Computed values

- Mg3Sb2 (space group I-42d), temperature: 300, bands: hse06, carriers: electrons, doping: 19: strained cells' levels (r²SCAN, without spin-orbit coupling) electron deformation potential 2.3 eV